Relaxed structures from a DFT study of SiH3SiH2 adsorbed on Si-terminated tetragonal MoSi2(112) precovered with 4.0 PF3 per nm²

They can include metastable forms and reference structures, such as a clean host or a free molecule. Learned potentials proposed many of the starting structures, and made any amorphous part.

A slab (F15H5Mo24P5Si62), relaxed in rev-vdW-DF2 with the first 48 atoms held:
111
Lattice="12.8556 0 0 -3.222 9.6417 0 0 0 27.5" pbc="T T F"
Si 3.178 3.18 6
Si 9.606 3.18 6
Si -0.039 6.394 6
Si 6.389 6.394 6
Si 3.172 9.608 6
Si 9.6 9.608 6
Si 5.609 2.397 6.673
Si 12.036 2.397 6.673
Si 2.392 5.611 6.673
Si 8.82 5.611 6.673
Si -0.825 8.825 6.673
Si 5.603 8.825 6.673
Mo 1.581 1.583 7.321
Mo 8.009 1.583 7.321
Mo 4.793 4.797 7.321
Mo 11.22 4.797 7.321
Mo 1.576 8.011 7.321
Mo 8.004 8.011 7.321
Si 3.982 0.769 7.968
Si 10.41 0.769 7.968
Si 0.765 3.983 7.968
Si 7.193 3.983 7.968
Si 3.977 7.197 7.968
Si 10.404 7.197 7.968
Si 3.196 3.199 8.641
Si 9.624 3.199 8.641
Si -0.02 6.413 8.641
Si 6.407 6.413 8.641
Si 3.191 9.627 8.641
Si 9.619 9.627 8.641
Mo 5.597 2.385 9.289
Mo 12.024 2.385 9.289
Mo 2.38 5.599 9.289
Mo 8.808 5.599 9.289
Mo -0.836 8.813 9.289
Mo 5.591 8.813 9.289
Si 1.57 1.571 9.937
Si 7.997 1.571 9.937
Si 4.781 4.785 9.937
Si 11.209 4.785 9.937
Si 1.564 7.999 9.937
Si 7.992 7.999 9.937
Si 4 0.787 10.609
Si 10.428 0.787 10.609
Si 0.784 4.001 10.609
Si 7.212 4.001 10.609
Si 3.995 7.215 10.609
Si 10.423 7.215 10.609
Mo 9.627 3.156 11.298
Mo -0.02 6.366 11.275
Mo 3.214 9.583 11.305
Mo 12.806 0.007 11.373
Mo 3.159 3.225 11.363
Mo 6.376 6.426 11.357
Si 5.617 2.356 11.843
Si 11.975 2.468 11.784
Si 2.317 5.693 11.789
Si 5.551 8.876 11.787
Si 8.842 5.568 11.902
Si -0.799 8.758 11.977
Si 1.749 1.495 12.532
Si 4.939 4.722 12.542
Si 8.149 7.936 12.559
Si 8.045 1.556 12.681
Si 11.234 4.773 12.717
Si 1.558 7.983 12.776
Mo 4.075 0.755 13.129
Mo 7.251 3.95 13.134
Mo 10.455 7.143 13.124
Mo 10.442 0.814 13.339
Mo 0.781 4.036 13.326
Mo 4.02 7.223 13.341
Si -0.087 6.412 13.85
Si 9.577 3.179 13.854
Si 3.148 9.56 13.87
Si -0.182 1.836 13.956
Si 3.001 5.05 13.961
Si 6.44 6.062 14.027
Si 6.209 8.315 13.997
Si 3.169 2.794 14.111
Si 9.642 9.219 14.113
Si 5.961 2.197 14.373
Si 9.246 5.413 14.592
Si -0.342 8.649 14.714
P 10.228 0.925 15.673
P 0.536 4.144 15.654
P 3.811 7.269 15.683
F 8.834 1.287 16.341
F -0.863 4.522 16.302
F 2.425 7.591 16.373
F 11.092 1.942 16.535
F 1.402 5.146 16.534
F 0.833 2.88 16.571
F 4.179 5.995 16.568
F 4.668 8.291 16.558
F 7.321 9.307 16.593
P 5.55 1.886 16.735
Si 8.56 5.49 16.863
H 7.435 4.506 16.978
H 7.948 6.846 17.033
F 5.039 0.518 17.306
F 4.463 2.861 17.308
F -2.638 8.564 17.308
F 2.193 0.677 17.649
F 6.702 2.174 17.756
P -1.158 8.744 17.907
H -1.609 5.944 18.589
H 10.443 3.649 18.676
Si 10.03 5.081 18.653
F -1.613 8.867 19.442
H 9.287 5.397 19.911

A slab (F15H5Mo24P5Si62), relaxed in rev-vdW-DF2 with the first 48 atoms held:
111
Lattice="12.8556 0 0 -3.222 9.6417 0 0 0 27.5" pbc="T T F"
Si 3.178 3.18 6
Si 9.606 3.18 6
Si -0.039 6.394 6
Si 6.389 6.394 6
Si 3.172 9.608 6
Si 9.6 9.608 6
Si 5.609 2.397 6.673
Si 12.036 2.397 6.673
Si 2.392 5.611 6.673
Si 8.82 5.611 6.673
Si -0.825 8.825 6.673
Si 5.603 8.825 6.673
Mo 1.581 1.583 7.321
Mo 8.009 1.583 7.321
Mo 4.793 4.797 7.321
Mo 11.22 4.797 7.321
Mo 1.576 8.011 7.321
Mo 8.004 8.011 7.321
Si 3.982 0.769 7.968
Si 10.41 0.769 7.968
Si 0.765 3.983 7.968
Si 7.193 3.983 7.968
Si 3.977 7.197 7.968
Si 10.404 7.197 7.968
Si 3.196 3.199 8.641
Si 9.624 3.199 8.641
Si -0.02 6.413 8.641
Si 6.407 6.413 8.641
Si 3.191 9.627 8.641
Si 9.619 9.627 8.641
Mo 5.597 2.385 9.289
Mo 12.024 2.385 9.289
Mo 2.38 5.599 9.289
Mo 8.808 5.599 9.289
Mo -0.836 8.813 9.289
Mo 5.591 8.813 9.289
Si 1.57 1.571 9.937
Si 7.997 1.571 9.937
Si 4.781 4.785 9.937
Si 11.209 4.785 9.937
Si 1.564 7.999 9.937
Si 7.992 7.999 9.937
Si 4 0.787 10.609
Si 10.428 0.787 10.609
Si 0.784 4.001 10.609
Si 7.212 4.001 10.609
Si 3.995 7.215 10.609
Si 10.423 7.215 10.609
Mo 3.174 9.621 11.25
Mo 3.165 3.195 11.287
Mo 9.637 3.159 11.301
Mo -0.009 6.372 11.311
Mo 6.418 6.409 11.282
Mo 12.818 0.004 11.364
Si 11.979 2.452 11.806
Si 5.507 8.902 11.807
Si 5.645 2.368 11.902
Si 2.394 5.611 11.887
Si 8.797 5.562 11.864
Si -0.805 8.81 11.856
Si 8.154 7.91 12.522
Si 1.744 1.561 12.605
Si 4.839 4.777 12.578
Si 1.637 7.993 12.645
Si 11.243 4.77 12.713
Si 7.967 1.537 12.8
Mo 4.047 0.773 13.137
Mo 3.999 7.196 13.101
Mo 7.23 3.969 13.173
Mo -2.392 7.174 13.16
Mo 10.428 0.774 13.327
Mo 0.853 4.072 13.374
Si 3.345 3.077 13.864
Si 9.582 3.13 13.863
Si -0.063 6.39 13.861
Si 6.239 8.031 13.869
Si 3.178 9.465 13.895
Si -0.227 1.923 14.024
Si 9.608 9.297 14.018
Si 9.074 5.426 14.376
Si -0.445 8.663 14.376
Si 2.988 5.406 14.481
Si 5.99 5.78 14.483
Si 5.998 2.12 14.578
P 10.118 0.575 15.651
P 0.525 4.19 15.707
F 8.669 0.661 16.286
F -0.949 3.987 16.268
P 4.443 5.421 16.405
F 7.37 8.923 16.459
H 5.118 0.065 16.647
F 0.807 5.464 16.622
F 10.803 1.606 16.651
F 1.225 3.125 16.651
P -1.003 8.534 16.738
Si 5.39 1.538 16.828
P 8.947 5.031 16.771
H 4.039 2.162 17.036
F 4.531 6.905 16.974
F 8.286 3.673 17.191
F 1.891 0.322 17.289
F 5.612 4.695 17.276
F -2.284 7.773 17.256
F 7.98 6.067 17.44
F 3.355 4.915 17.492
F 10.106 5.089 17.828
F 0.031 8.057 17.814
H 7.901 1.154 18.844
Si 6.519 1.711 18.89
H 6.565 3.108 19.404
H 5.706 0.881 19.833

A slab (F15H5Mo24P5Si62), relaxed in rev-vdW-DF2 with the first 48 atoms held:
111
Lattice="12.8556 0 0 -3.222 9.6417 0 0 0 27.5" pbc="T T F"
Si 3.178 3.18 6
Si 9.606 3.18 6
Si -0.039 6.394 6
Si 6.389 6.394 6
Si 3.172 9.608 6
Si 9.6 9.608 6
Si 5.609 2.397 6.673
Si 12.036 2.397 6.673
Si 2.392 5.611 6.673
Si 8.82 5.611 6.673
Si -0.825 8.825 6.673
Si 5.603 8.825 6.673
Mo 1.581 1.583 7.321
Mo 8.009 1.583 7.321
Mo 4.793 4.797 7.321
Mo 11.22 4.797 7.321
Mo 1.576 8.011 7.321
Mo 8.004 8.011 7.321
Si 3.982 0.769 7.968
Si 10.41 0.769 7.968
Si 0.765 3.983 7.968
Si 7.193 3.983 7.968
Si 3.977 7.197 7.968
Si 10.404 7.197 7.968
Si 3.196 3.199 8.641
Si 9.624 3.199 8.641
Si -0.02 6.413 8.641
Si 6.407 6.413 8.641
Si 3.191 9.627 8.641
Si 9.619 9.627 8.641
Mo 5.597 2.385 9.289
Mo 12.024 2.385 9.289
Mo 2.38 5.599 9.289
Mo 8.808 5.599 9.289
Mo -0.836 8.813 9.289
Mo 5.591 8.813 9.289
Si 1.57 1.571 9.937
Si 7.997 1.571 9.937
Si 4.781 4.785 9.937
Si 11.209 4.785 9.937
Si 1.564 7.999 9.937
Si 7.992 7.999 9.937
Si 4 0.787 10.609
Si 10.428 0.787 10.609
Si 0.784 4.001 10.609
Si 7.212 4.001 10.609
Si 3.995 7.215 10.609
Si 10.423 7.215 10.609
Mo 12.828 0.006 11.341
Mo 9.623 3.174 11.304
Mo -0.023 6.361 11.291
Mo 3.199 9.58 11.285
Mo 3.173 3.217 11.351
Mo 6.381 6.443 11.374
Si 11.969 2.452 11.839
Si 8.815 5.613 11.849
Si 2.319 5.653 11.789
Si 5.55 8.906 11.776
Si 5.636 2.353 11.9
Si -0.819 8.777 11.92
Si 1.756 1.5 12.504
Si 4.928 4.722 12.549
Si 8.216 8.026 12.648
Si 7.997 1.563 12.732
Si 11.257 4.77 12.7
Si 1.591 7.976 12.692
Mo 4.069 0.736 13.108
Mo 7.248 3.96 13.15
Mo -2.372 7.163 13.178
Mo 10.381 0.825 13.286
Mo 0.778 3.953 13.323
Mo 3.996 7.231 13.334
Si 3.135 9.598 13.841
Si -0.115 1.387 13.893
Si 9.557 3.13 13.873
Si -0.017 6.375 13.863
Si 2.962 5.069 13.983
Si 6.389 6.048 14.044
Si 6.21 8.294 13.956
Si 3.209 2.815 14.054
Si 9.179 5.393 14.363
Si -0.4 8.672 14.489
Si 6.015 2.203 14.595
Si -2.872 8.869 14.895
P 10.239 0.88 15.623
P 0.454 3.997 15.647
P 3.754 7.324 15.669
F 8.858 1.237 16.313
F -0.94 4.366 16.309
F 2.347 7.579 16.342
F 11.112 1.85 16.529
F 1.303 5.029 16.518
F 4.564 8.373 16.546
F 7.31 9.222 16.514
F 0.788 2.744 16.569
F 4.162 6.065 16.561
P 8.726 5.251 16.681
P -1.735 8.788 16.849
H 4.857 0.435 16.861
Si 5.618 1.723 16.896
F 7.62 6.237 17.196
F 8.216 3.91 17.306
F 2.241 0.42 17.394
F -0.842 7.586 17.368
H 6.895 1.466 17.626
H 3.145 3.658 17.639
F 9.867 5.612 17.688
F -2.775 8.707 18.058
Si 4.447 3.252 18.23
H 5.284 4.463 18.477
H 4.194 2.573 19.538

A slab (F15H5Mo24P5Si62), relaxed in rev-vdW-DF2 with the first 48 atoms held:
111
Lattice="12.8556 0 0 -3.222 9.6417 0 0 0 27.5" pbc="T T F"
Si 3.178 3.18 6
Si 9.606 3.18 6
Si -0.039 6.394 6
Si 6.389 6.394 6
Si 3.172 9.608 6
Si 9.6 9.608 6
Si 5.609 2.397 6.673
Si 12.036 2.397 6.673
Si 2.392 5.611 6.673
Si 8.82 5.611 6.673
Si -0.825 8.825 6.673
Si 5.603 8.825 6.673
Mo 1.581 1.583 7.321
Mo 8.009 1.583 7.321
Mo 4.793 4.797 7.321
Mo 11.22 4.797 7.321
Mo 1.576 8.011 7.321
Mo 8.004 8.011 7.321
Si 3.982 0.769 7.968
Si 10.41 0.769 7.968
Si 0.765 3.983 7.968
Si 7.193 3.983 7.968
Si 3.977 7.197 7.968
Si 10.404 7.197 7.968
Si 3.196 3.199 8.641
Si 9.624 3.199 8.641
Si -0.02 6.413 8.641
Si 6.407 6.413 8.641
Si 3.191 9.627 8.641
Si 9.619 9.627 8.641
Mo 5.597 2.385 9.289
Mo 12.024 2.385 9.289
Mo 2.38 5.599 9.289
Mo 8.808 5.599 9.289
Mo -0.836 8.813 9.289
Mo 5.591 8.813 9.289
Si 1.57 1.571 9.937
Si 7.997 1.571 9.937
Si 4.781 4.785 9.937
Si 11.209 4.785 9.937
Si 1.564 7.999 9.937
Si 7.992 7.999 9.937
Si 4 0.787 10.609
Si 10.428 0.787 10.609
Si 0.784 4.001 10.609
Si 7.212 4.001 10.609
Si 3.995 7.215 10.609
Si 10.423 7.215 10.609
Mo 3.164 3.191 11.316
Mo 9.624 3.16 11.311
Mo -0.015 6.37 11.321
Mo 6.402 6.41 11.289
Mo 3.194 9.616 11.291
Mo 12.802 0.002 11.383
Si 5.607 2.392 11.836
Si 11.969 2.462 11.784
Si 2.374 5.631 11.844
Si 8.825 5.6 11.823
Si -0.82 8.796 11.843
Si 5.595 8.813 11.899
Si 1.741 1.53 12.569
Si 4.872 4.775 12.61
Si 8.026 1.56 12.655
Si 11.244 4.764 12.737
Si 1.621 7.995 12.657
Si 7.989 7.97 12.657
Mo 4.019 7.229 13.118
Mo 4.044 0.772 13.166
Mo 7.221 3.999 13.152
Mo 10.449 7.184 13.165
Mo 10.392 0.779 13.405
Mo 0.843 4.056 13.356
Si 3.286 3.036 13.919
Si 9.561 3.171 13.876
Si 6.439 6.333 13.882
Si -0.077 6.378 13.886
Si 3.178 9.496 13.901
Si -0.202 1.879 13.962
Si 9.546 9.253 14.08
Si 3.018 5.365 14.247
Si 5.999 2.159 14.336
Si 9.036 5.476 14.336
Si -0.511 8.66 14.376
Si 5.672 8.508 14.59
P 10.347 1.024 15.729
P 0.714 4.126 15.705
F -0.633 4.497 16.449
F 9 1.369 16.515
F 11.201 2.152 16.468
F 1.09 2.852 16.587
F 1.616 5.138 16.572
P 5.383 2.102 16.681
P 8.623 5.32 16.686
H 4.764 6.497 16.748
P -0.713 8.198 16.67
F 7.654 9.518 16.716
Si 4.842 7.999 16.797
H 3.418 8.497 16.782
F 4.722 3.456 17.13
F 7.269 4.715 17.212
F -1.532 6.985 17.249
F 4.349 1.103 17.329
F 8.521 6.743 17.336
F 0.619 8.01 17.479
F -1.369 9.354 17.51
F 9.613 4.631 17.689
F 6.52 2.002 17.765
Si 5.677 8.575 18.926
H 8.967 0.409 19.136
H 7.018 7.982 19.198
H 4.706 8.007 19.914

A slab (F15Mo24P5Si60), relaxed in rev-vdW-DF2 with the first 48 atoms held:
104
Lattice="12.8556 0 0 -3.222 9.6417 0 0 0 27.5" pbc="T T F"
Si 3.178 3.18 6
Si 9.606 3.18 6
Si -0.039 6.394 6
Si 6.389 6.394 6
Si 3.172 9.608 6
Si 9.6 9.608 6
Si 5.609 2.397 6.673
Si 12.036 2.397 6.673
Si 2.392 5.611 6.673
Si 8.82 5.611 6.673
Si -0.825 8.825 6.673
Si 5.603 8.825 6.673
Mo 1.581 1.583 7.321
Mo 8.009 1.583 7.321
Mo 4.793 4.797 7.321
Mo 11.22 4.797 7.321
Mo 1.576 8.011 7.321
Mo 8.004 8.011 7.321
Si 3.982 0.769 7.968
Si 10.41 0.769 7.968
Si 0.765 3.983 7.968
Si 7.193 3.983 7.968
Si 3.977 7.197 7.968
Si 10.404 7.197 7.968
Si 3.196 3.199 8.641
Si 9.624 3.199 8.641
Si -0.02 6.413 8.641
Si 6.407 6.413 8.641
Si 3.191 9.627 8.641
Si 9.619 9.627 8.641
Mo 5.597 2.385 9.289
Mo 12.024 2.385 9.289
Mo 2.38 5.599 9.289
Mo 8.808 5.599 9.289
Mo -0.836 8.813 9.289
Mo 5.591 8.813 9.289
Si 1.57 1.571 9.937
Si 7.997 1.571 9.937
Si 4.781 4.785 9.937
Si 11.209 4.785 9.937
Si 1.564 7.999 9.937
Si 7.992 7.999 9.937
Si 4 0.787 10.609
Si 10.428 0.787 10.609
Si 0.784 4.001 10.609
Si 7.212 4.001 10.609
Si 3.995 7.215 10.609
Si 10.423 7.215 10.609
Mo 12.828 0.008 11.339
Mo 9.631 3.175 11.294
Mo -0.024 6.359 11.286
Mo 3.188 9.578 11.263
Mo 3.173 3.215 11.353
Mo 6.38 6.452 11.372
Si 11.97 2.448 11.841
Si 8.814 5.612 11.844
Si 2.319 5.658 11.785
Si 5.537 8.92 11.778
Si -0.816 8.78 11.91
Si 5.64 2.342 11.953
Si 1.755 1.5 12.508
Si 4.944 4.722 12.543
Si 8.219 8.025 12.646
Si 11.26 4.768 12.703
Si 1.592 7.97 12.697
Si 7.973 1.558 12.768
Mo 4.066 0.724 13.113
Mo 7.272 3.974 13.125
Mo -2.365 7.172 13.179
Mo 10.376 0.822 13.286
Mo 0.78 3.942 13.322
Mo 3.989 7.235 13.332
Si 3.141 9.608 13.84
Si -0.128 1.387 13.898
Si 9.566 3.139 13.852
Si -0.007 6.355 13.859
Si 6.21 8.28 13.942
Si 2.977 5.051 13.96
Si 3.197 2.795 14.083
Si 6.382 6.031 14.076
Si 9.18 5.403 14.353
Si -0.404 8.646 14.465
Si 6.048 2.217 14.64
Si -2.899 8.88 14.894
P 10.155 0.919 15.623
P 0.501 3.952 15.657
P 3.737 7.311 15.673
F 8.745 1.236 16.282
F -0.857 4.398 16.341
F 2.33 7.604 16.334
F 10.976 1.94 16.523
F 1.434 4.905 16.53
F 7.26 9.288 16.538
F 0.763 2.662 16.554
F 4.103 6.038 16.564
F 4.565 8.338 16.557
P 8.687 5.252 16.68
P -1.648 8.854 16.803
F 7.664 6.313 17.215
F 2.49 0.399 17.3
F 8.079 3.942 17.278
F -0.901 7.559 17.326
F 9.857 5.509 17.684
F -2.652 8.942 18.043
